Ba2AuBi in Fm-3m, cubic, at the lattice parameters of Ba2AuSb by r2SCAN → mean nearest-neighbour (NN) spacing 3.580 angstrom, mean distance d_avg of the 8 nearest atoms from the Bi site 3.580 angstrom
InGa3P2As2 in R3m, +3.38% shear strain between [0001] and [1-100] by HSE06 → mean nearest-neighbour (NN) spacing 2.428 angstrom, shortest center-to-vertex distance in the P coordination polyhedron 2.370 angstrom, longest P bond length in the first coordination shell 2.550 angstrom
TaV2N3 in R32, on the lattice of TaW2N3 by r2SCAN → mean nearest-neighbour (NN) spacing 2.190 angstrom, mean distance d_avg of the 6 nearest atoms from the V site 2.201 angstrom
ordered Zn0.5Cd0.5I2 in P2221, orthorhombic, at the lattice parameters of ZnCdAt4 by r2SCAN → mean nearest-neighbour (NN) spacing 2.701 angstrom, mean distance d_avg of the 2 nearest atoms from the I site 2.733 angstrom
ordered CuIn0.5Ga0.5 in P4/mmm, tetragonal, at the lattice parameters of Ir2InGa by r2SCAN → mean nearest-neighbour (NN) spacing 2.654 angstrom, mean distance d_avg of the 13 nearest atoms from the Cu site 2.826 angstrom
InGa3AsBi3 in Amm2, +1% biaxial strain in the (001) plane, other dimensions held by r2SCAN → mean nearest-neighbour (NN) spacing 2.647 angstrom, shortest center-to-vertex distance in the Ga coordination polyhedron 2.524 angstrom, longest Ga bond length in the first coordination shell 2.808 angstrom
ZrSnSe3Te in P3m1, trigonal, at the lattice parameters of ZrTiSe3Te by r²SCAN+rVV10 → mean nearest-neighbour (NN) spacing 2.711 angstrom, mean distance d_avg of the 6 nearest atoms from the Sn site 2.778 angstrom
2H-silver aluminate, under biaxial strain of +2% in the (0001) plane, other dimensions fixed by r2SCAN → mean nearest-neighbour (NN) spacing 1.985 angstrom, shortest center-to-vertex distance in the O coordination polyhedron 1.941 angstrom, longest O bond length in the first coordination shell 2.119 angstrom
In3AlBi4 in Pm, on the lattice of In3AlSb4 by r2SCAN → mean nearest-neighbour (NN) spacing 2.757 angstrom, mean distance d_avg of the 4 nearest atoms from the Bi site 2.798 angstrom
YInN2 in I-42d, tetragonal, at the lattice parameters of YGaN2 by r2SCAN → mean nearest-neighbour (NN) spacing 2.100 angstrom, mean distance d_avg of the 4 nearest atoms from the In site 2.074 angstrom
sodium indate in P63/mmc, hexagonal, at the lattice parameters of NaYO2 by r2SCAN → mean nearest-neighbour (NN) spacing 2.340 angstrom, mean distance d_avg of the 6 nearest atoms from the In site 2.259 angstrom
ordered InP0.8Sb0.2 in Imm2, orthorhombic, under biaxial strain of -3.6% in the (100) plane, other dimensions fixed by r2SCAN → mean nearest-neighbour (NN) spacing 2.516 angstrom, shortest center-to-vertex distance in the In coordination polyhedron 2.492 angstrom, longest In bond length in the first coordination shell 2.728 angstrom
rubidium tetrafluorozincate in I4/mmm, tetragonal, at the lattice parameters of Rb2CdF4 by HSE06 → mean nearest-neighbour (NN) spacing 2.310 angstrom, mean distance d_avg of the 6 nearest atoms from the Zn site 2.132 angstrom
InAlB2N4 in Pm, on the lattice of GaAlB2N4 by r2SCAN → mean nearest-neighbour (NN) spacing 1.646 angstrom, mean distance d_avg of the 4 nearest atoms from the In site 2.014 angstrom
CaPb2SnTe4 in P4/mmm, tetragonal, under biaxial strain of +2.4% in the (001) plane, other dimensions fixed by r2SCAN → mean nearest-neighbour (NN) spacing 3.249 angstrom, shortest center-to-vertex distance in the Ca coordination polyhedron 3.247 angstrom, longest Ca bond length in the first coordination shell 3.306 angstrom
CsVOBrCl3 in P1, +2% biaxial strain in the (100) plane, other dimensions held by r2SCAN → mean nearest-neighbour (NN) spacing 2.280 angstrom, shortest center-to-vertex distance in the Cl coordination polyhedron 2.254 angstrom, longest Cl bond length in the first coordination shell 2.295 angstrom
AgLiCu2Br4 in I222, orthorhombic, at the lattice parameters of KLiCu2Br4 by HSE06 → mean nearest-neighbour (NN) spacing 2.467 angstrom, mean distance d_avg of the 8 nearest atoms from the Ag site 3.527 angstrom
CsRbAg2Te2 in P-3m1, trigonal, at the lattice parameters of CsKAg2Te2 by HSE06 → mean nearest-neighbour (NN) spacing 3.133 angstrom, mean distance d_avg of the 12 nearest atoms from the Rb site 3.752 angstrom
La6Pb3O2 in I4/mmm, tetragonal, at the lattice parameters of La6Sn3O2 by r2SCAN → mean nearest-neighbour (NN) spacing 2.715 angstrom, avg. 1NN shell distance (Pb site) 3.440 angstrom
bcc tantalum, under uniaxial strain of +2% in the [001] direction, other dimensions fixed by r2SCAN → mean nearest-neighbour (NN) spacing 2.881 angstrom, shortest center-to-vertex distance in the Ta coordination polyhedron 2.881 angstrom, longest Ta bond length in the first coordination shell 2.881 angstrom
V3Mo2 in R-3m, rhombohedral, under uniaxial strain of -2.25% in the [0001] direction, other dimensions fixed by r2SCAN → mean nearest-neighbour (NN) spacing 2.590 angstrom, shortest center-to-vertex distance in the Mo coordination polyhedron 2.585 angstrom, longest Mo bond length in the first coordination shell 2.649 angstrom
CsRbAuF6 in Cm, monoclinic, under biaxial strain of +3% in the (010) plane, other dimensions fixed by r2SCAN → mean nearest-neighbour (NN) spacing 2.232 angstrom
RbCdAs in P4/nmm, tetragonal, at the lattice parameters of KCdAs by PBEsol → mean nearest-neighbour (NN) spacing 2.981 angstrom, mean distance d_avg of the 9 nearest atoms from the Rb site 3.497 angstrom
Ta2WO8 in Cm, monoclinic, under biaxial strain of +2.25% in the (001) plane, other dimensions fixed by PBEsol → mean nearest-neighbour (NN) spacing 1.923 angstrom